First-principles data

| formula | system | functional | largest principal self-force constant with all other atoms frozen [eV/Å²] | middle eigenvalue of the on-site force-constant matrix with all other atoms held fixed [eV/Å²] | minimum principal value of the onsite force-constant tensor Φ_ii (all other atoms clamped) [eV/Å²] |
|---|---|---|---|---|---|
| 3C-SiC | P replacing Si neighboring a C vacancy (PSi–VC), 3C polytype, charge +2, C3v symmetry, atom: the defect's P, with 3 C as neighbours | DFT (r2SCAN) | 24.1 | 24.0 | 13.0 |
| c-Si | substitutional Ge atom neighboring a C interstitial (Ge_{Si}–Cᵢ), charge -1, Cs symmetry, atom: the defect's C, with 3 Si as neighbours | DFT (r2SCAN) | 36.5 | 25.3 | 1.95 |
| monoclinic HfO₂ | N replacing O neighboring Si replacing Hf (NO–SiHf), charge +3, at a 3-fold site of O, C1 symmetry, atom: the defect's Si, with 4 O and 1 N as neighbours | DFT (r2SCAN) | 37.5 | 30.0 | 24.0 |